{"compound": "melt-quenched amorphous Ta2O5-TiO2-ZrO2 (21.3 mol% TiO2 and 14.8 mol% ZrO2, balance Ta2O5)", "method": "r²SCAN", "remark": "a learned potential made the glass", "εs": 20.0}
{"compound": "melt-quenched amorphous Se64Ge36", "method": "r2SCAN+rVV10", "remark": "a learned potential made the glass", "density [g/cm3]": 4.201, "Young's modulus (Y) [GPa]": 17.4, "mean number of nearest neighbours": 2.71, "average bond length d_avg [Å]": 2.386, "energy of formation [eV atom⁻¹]": -0.198}
{"compound": "melt-quenched amorphous Ge47Se38Te15", "method": "r2SCAN with HSE06's shift", "remark": "a learned potential made the glass", "refractive index at 1550 nm": 3.757}
{"compound": "amorphous Ta53Si24Al23 oxide", "method": "r2SCAN with HSE06's shift", "remark": "a learned potential made the glass", "computed Tauc gap [eV]": 4.94, "refractive index at 633 nm": 1.877}
{"compound": "melt-quenched amorphous Te30Ge28Se22Si20", "method": "r2SCAN+rVV10", "remark": "a learned potential made the glass", "density [g/cm3]": 4.574, "Young's modulus (Y) [GPa]": 28.4, "mean number of nearest neighbours": 2.94, "average bond length d_avg [Å]": 2.516, "energy of formation [eV atom⁻¹]": -0.0578}
{"compound": "amorphous Hf36Al24Ti23Si17 oxide", "method": "r2SCAN+rVV10", "remark": "a learned potential made the glass", "density [g/cm3]": 5.656, "Young's modulus (Y) [GPa]": 125, "average cation coordination number": 5.40, "average bond length d_avg [Å]": 1.949, "energy of formation [eV atom⁻¹]": -3.36}
{"compound": "melt-quenched amorphous Si0.8Y0.14Mg0.06O0.75N0.75", "method": "r2SCAN+rVV10", "remark": "a learned potential made the glass", "density [g/cm3]": 3.191, "Young's modulus (Y) [GPa]": 144, "average cation coordination number": 4.30, "average bond length d_avg [Å]": 1.847, "energy of formation [eV atom⁻¹]": -2.09}
{"compound": "melt-quenched amorphous Ge40Te31Ga29", "method": "r2SCAN with HSE06's shift", "remark": "a learned potential made the glass; this method failed a lab check: Tauc gap, between like materials", "computed Tauc gap [eV]": 0.649}
{"compound": "melt-quenched amorphous SiO2-Al2O3 (molar ratio 85.1:14.9)", "method": "r2SCAN with HSE06's shift", "remark": "a learned potential made the glass", "computed Tauc gap [eV]": 6.63, "refractive index at 633 nm": 1.497}
{"compound": "melt-quenched amorphous SiO2-ZnO (molar ratio 72:28)", "method": "r2SCAN with HSE06's shift", "remark": "a learned potential made the glass", "computed Tauc gap [eV]": 4.88, "refractive index at 633 nm": 1.538}
{"compound": "amorphous As18Ge17Se65", "method": "r2SCAN+D3", "remark": "a learned potential made the glass", "ΔEf [eV atom⁻¹]": -0.113}
{"compound": "amorphous Hf56Sc44 oxynitride with 35% N", "method": "r2SCAN+rVV10", "remark": "a learned potential made the glass", "density [g/cm3]": 7.452, "Young's modulus (Y) [GPa]": 160, "average cation coordination number": 5.82, "average bond length d_avg [Å]": 2.132, "energy of formation [eV atom⁻¹]": -3.03}
{"compound": "melt-quenched amorphous Se46Ge34Te20", "method": "r2SCAN with HSE06's shift", "remark": "a learned potential made the glass; this method failed a lab check: Tauc gap, between like materials", "computed Tauc gap [eV]": 1.10}
{"compound": "melt-quenched amorphous In2O3-SiO2-Ga2O3-HfO2 (molar ratio 62.4:20.5:8.5:8.5)", "method": "r2SCAN+rVV10", "remark": "a learned potential made the glass", "density [g/cm3]": 6.318, "Young's modulus (Y) [GPa]": 103, "average cation coordination number": 5.34, "average bond length d_avg [Å]": 2.086, "energy of formation [eV atom⁻¹]": -2.08}
{"compound": "amorphous Si34N29C28B9 at 2.743 g/cm³", "method": "r2SCAN with HSE06's shift", "remark": "a learned potential made the glass; this method failed a lab check: refractive index", "refractive index at 633 nm": 2.502}
{"compound": "melt-quenched amorphous Se54Sb46", "method": "r2SCAN with HSE06's shift", "remark": "a learned potential made the glass; this method failed a lab check: Tauc gap, between like materials", "computed Tauc gap [eV]": 1.01}
{"compound": "melt-quenched amorphous Se55Sb38As7", "method": "r2SCAN with HSE06's shift", "remark": "a learned potential made the glass; this method failed a lab check: Tauc gap, between like materials", "computed Tauc gap [eV]": 1.27}
{"compound": "melt-quenched amorphous Sb49S26Se17Ge8", "method": "r²SCAN", "remark": "a learned potential made the glass", "εs": 23.4}
{"compound": "melt-quenched amorphous Si0.93Zr0.07O0.43N1.05", "method": "r2SCAN with HSE06's shift", "remark": "a learned potential made the glass", "computed Tauc gap [eV]": 3.73, "refractive index at 633 nm": 1.963}
{"compound": "amorphous As35Ge9S56", "method": "r²SCAN", "remark": "a learned potential made the glass", "εs": 8.09}
{"compound": "melt-quenched amorphous MgO-Al2O3-SiO2 (molar ratio 71.1:11.1:17.8)", "method": "a learned potential", "density [g/cm3]": 2.851, "number density (ρN) [atoms/nm³]": 85.07, "average cation coordination number": 4.573}
{"compound": "melt-quenched amorphous SiO2-B2O3 (molar ratio 68.4:31.6)", "method": "r²SCAN", "remark": "a learned potential made the glass", "εs": 3.61}
{"compound": "melt-quenched amorphous Al2O3-ZrO2-B2O3 (molar ratio 47.2:37.4:15.4)", "method": "r2SCAN with HSE06's shift", "remark": "a learned potential made the glass", "computed Tauc gap [eV]": 5.61, "refractive index at 633 nm": 1.813}
{"compound": "amorphous Zr64Si20Hf16 oxide", "method": "r2SCAN+rVV10", "remark": "a learned potential made the glass", "density [g/cm3]": 5.486, "Young's modulus (Y) [GPa]": 127, "average cation coordination number": 5.88, "average bond length d_avg [Å]": 2.057, "energy of formation [eV atom⁻¹]": -3.51}